RPBE on rescaled r2SCAN geometries run on CoSi2 [Fm-3m], freestanding 1.88 nm (110) film, 10-atomic-layer-thick film (remark: not checked against measurements) finished: excess energy with respect to bulk at 0 K = 0.130 eV/atom, (E − E_bulk)/A at 0 K (A the nominal surface area) = 1.53 J/m2
HSE06 ΔSCF on r2SCAN+rVV10 geometries run on α-cristobalite SiO2 (101) with a trimethylsiloxy grafting density of 2.4 nm⁻² and a surface OH density of 2.4 nm⁻², surface O atom (bonded to 2 Si; 2.7 Å below the surface's top heavy atom; one of 4 alike) (remark: its lab check passed, but had no case like this; one of several forms of this termination) finished: EB(O 1s) (E_vac = 0, calibrated to one experimental line) = 536.67 eV, O 1s chemical shift referenced to the substrate's own O 1s line = -0.56 eV
LC-ωPBE-D3(BJ)/SMD//B3LYP-D4 run on aqueous cleavage of the Hf-O bond of HfF3-OSi(OH)3 (a cluster model of a silicate of Hf) by acid hydrolysis with H3O⁺, 3 additional explicit water molecules, 1 M etchant, hydrolysis (remark: this method missed its lab check; includes the metal's uptake of water; the metal may hold too few waters; forms with a further bridge, which can be much lower, were left out) finished: reactant-complex free energy at 25 °C, referenced to the free reactants = -49.0 kJ/mol, Gibbs energy of activation Δ‡G from separated reactants (hafnium–oxygen bond cleavage, T = 25 °C) = -17.8 kJ/mol, relative free energy of the product complex (PC) at 25 °C, with the sum of the isolated reactants set to zero = -56.5 kJ/mol
r2SCAN+rVV10 run on a rearranged form of hydroxylated hexagonal La2O3(0001), with OH, after replacing 5.0 OH per nm² by F, 1.20 nm² cell finished: ⟨q_Bader⟩ before modification, surface La sites taking up 2 added F = 2.13 e, post-modification mean Bader charge of surface La bound to 2 added F = 2.16 e, initial mean bond distance to back-bonded O neighbors, intact bonds, for surface La that takes up 2 added F = 2.523 Å, mean La–O back-bond length after modification, intact back bonds of surface La bonded to 2 added F = 2.514 Å
r2SCAN with half a core hole run on amorphous InGaZnO_x (In/Ga/Zn molar ratio 10/1/1), O atom (of a hydroxyl; neighbours In at 2.13 Å (which has 6 O), In at 2.25 Å (6 O), In at 2.34 Å (6 O); H at 1.008 Å; 1.01 Å from the defect) at interstitial H (charge +1; as a hydroxyl; nearest metals Zn at 2.2 Å, In at 2.6 Å, In at 2.7 Å, In at 2.8 Å and In at 2.9 Å), spectrum broadened by 1 eV, photon energies calibrated using the experimental ZnO peak (remark: not checked against measurements; a learned potential made the glass) finished: maximum cross-section σ_max of the 1st of 2 O K-edge absorption peaks = 0.92 Mb, O K-edge absorption cross section at the 2nd of 2 peaks = 1.19 Mb
HISS run on Mg_Zn point defect close to the interface of amorphous Al2O3 on amorphous InGaZn4O7, 2.4 Å into the a-InGaZn4O7 from interface 1 (remark: one site in one model; shallow levels aren't counted) finished: charge state stable throughout the band gap of amorphous InGaZn4O7 = 0.00 e
HSE06 on r2SCAN geometries run on amorphous In2O3, H on metal at an O vacancy holding one H (charge +1) (remark: such values missed their lab check, which had only other elements; a learned potential made the glass; some sites include a lasting rearrangement of the glass) finished: ²H nuclear quadrupole coupling constant C_Q (mean absolute value, 12 sites) = 0.047 MHz, smallest ²H NMR quadrupolar coupling magnitude C_Q in a set of 12 sites = 0.027 MHz, max abs(C_Q) for ²H over 12 sites = 0.067 MHz, 1σ spread in the magnitude of C_Q(²H) across 12 sites = 0.011 MHz
ωB97M-V without VV10//ωB97X-D3(BJ) run on gaseous InF3(CO), name: carbonyltrifluoroindium (remark: not checked against measurements) finished: mean electronic polarisability at zero frequency = 6.40 Å³
rev-vdW-DF2//r2SCAN+rVV10 run on clean 2×1-reconstructed Si(001) surface with one Sn atom at the nearest like surface site to which the reaction site is not bonded, reaction AsH3(g) → AsH2* + H* (dissociative adsorption) at the two atoms of one dimer (bare Si and bare Si), lateral cell area of 2.36 nm² (remark: r2SCAN+rVV10 missed its lab check on barriers; the adsorbed state is at another site) finished: barrier height referenced to the adsorbed state = 0.60 eV
r2SCAN+rVV10 run on amorphous Si3N4 surface with 4.3 NH2 nm⁻² and 4.3 NH nm⁻², reaction MeSO3H → O3SMe* + H* (by O-H scission, opening one of the surface's Si-N bonds; MeSO3H = methanesulfonic acid), slab cell with a surface area of 1.16 nm² (remark: not checked against measurements; its edge-sharing tetrahedra may be unusually reactive; one patch of a glass that a learned potential made; the slab has a lower form) finished: ΔE_rxn (separated reactants → adsorbed products) = -1.36 eV
RPBE + Boltzmann transport run on LuPdAl [P-62m] (remark: the same calculation in r2SCAN missed its lab check; the phonons aren't converged; the lattice has imaginary phonons at 295 K in one or more functionals) finished: electron mean free path λ along a at 295 K, from the ρλ product and the phonon-limited resistivity = 4.98 nm, EMFP at 295 K, ∥ c (ρλ product / phonon-limited resistivity) = 4.22 nm, current-weighted electron MFP along a at 295 K = 5.38 nm, current-weighted electron MFP along c at 295 K = 4.97 nm
r2SCAN+rVV10//rev-vdW-DF2 run on SiCl(CH3)2(ads) → SiClCH3(ads) + CH3(ads) on Cu(111) (remark: the same calculation in rev-vdW-DF2 missed its lab check) finished: activation energy from the adsorbed reactant = 1.17 eV